Computed values

compound; space group; system; functional; remark; result
Hf₀.₅Zr₀.₅O₂ in the antipolar Pbca structure, dual-substituted on the cation sublattice with 12.5% La and 6.25% Mo; -; 0 GPa, Hf₁₃Zr₁₃La₄Mo₂O₆₄ quasirandom supercell, single configuration; r2SCAN+rVV10; not checked against measurements; "shortest lattice parameter of the pseudocubic cell 5.099 Å; intermediate-length cell edge in the pseudocubic setting 5.140 Å; pseudocubic long-axis length 5.301 Å"
glassy In₂O₃; -; metal atom (of those within 4 Å) whose 1s level changes most at interstitial H (charge +1); HSE06 on r2SCAN geometries; "such values missed their lab check, which had only other elements; a learned potential made the glass; some sites aren't minima in HSE06; some sites include a lasting rearrangement of the glass"; "average absolute ¹¹⁵In quadrupole coupling constant C_Q over 29 sites occupied by In 221 MHz; unsigned quadrupolar coupling C_Q of the ¹¹⁵In nucleus, lowest value among 29 sites where the species is In 84 MHz; unsigned quadrupolar coupling C_Q of the ¹¹⁵In nucleus, greatest value among 29 sites where the species is In 329 MHz; 1σ spread in the magnitude of C_Q(¹¹⁵In) across 29 In sites 58 MHz; 13-site mean of the magnitude of C_Q = eQV_zz/h for In-115 bound to 5 O 237 MHz; 14-site mean of the magnitude of C_Q = eQV_zz/h for In-115 bound to 6 O 203 MHz"
Si₂Cl₆* → SiCl₂SiCl₃* + Cl* on the Ni-terminated (100) surface of δ-Ni₂Si (b < a < c setting) with 3.8 CO/nm² preadsorbed; -; slab area 1.05 × 10⁻¹⁴ cm² per cell; r2SCAN+rVV10//rev-vdW-DF2; "the same calculation in rev-vdW-DF2 missed its lab check on clean surfaces' barriers; the layer rearranges into a higher form than its reference, and a lower one may exist; DFT didn't follow the whole path"; activation energy (Ea) relative to the adsorbed reactant state 0.46 eV
beta-silicon nitride; P6₃/m; Ge–C defect pair (Ge_Si–C_Si), total magnetic moment 1 μB for q = -1 and 0 μB for q = -2; HSE06; such values missed their lab check; photoluminescence linewidth at 0 K for recombination of a valence-band hole with the defect in charge state -2 0.81 eV
amorphous In-Ga-Zn oxide (In:Ga:Zn = 2:3:1); -; "O atom (bonded to 1 In, 1 Ga and 1 Zn; 2.79 Å from the defect) at an O vacancy holding two H (charge 0; as two H on metals; the missing O was bonded to 1 In and 2 Ga; nearest metals Ga at 2.0 Å, In at 2.1 Å, Ga at 2.5 Å, In at 3.0 Å and Ga at 3.4 Å)"; r2SCAN; "such values missed their lab check; a learned potential made the glass"; "¹⁷O C_Q 4.95 MHz; asymmetry parameter η of the electric field gradient tensor 0.16"
Mo(110), with half a layer of O in threefold hollows (2×1); -; "O atom (in C9H21O3Ti; bonded to C and Ti; one of 2 alike) of reacted Ti(OiPr)4 (split into C9H21O3Ti (on Mo and O) and C3H7O (on Mo)), coverage 0.55 per nm²"; RPBE ΔSCF on r2SCAN+rVV10 geometries; "its lab check passed, but had no case like this; other products may be lower"; BE(O 1s) relative to the Fermi edge with single-line experimental calibration 530.91 eV
interstitial O near the interface of Si2N2O on Si(001); -; 1.8 Å into the Si from interface 2, bonded to 2 Si at charge 0, bonded to 2 Si at charge -2; HSE06; "one site in one model; shallow levels aren't counted"; q for all EF within the Si band gap 0.00 e
H_i near the interfaces of the HfO₂/SiO₂/Si(110) stack; -; 3.4 Å into the Si from interface 1, the upper (110) face of Si against SiO2, bonded to 2 Si at charge +1, bonded to 1 Si at charge -1, Fermi level at the VBM of Si, against H2 molecules; HSE06; "one site in one model; not checked against measurements"; "E_f (q = +1) 0.76 eV; E_f (q = 0) 1.65 eV"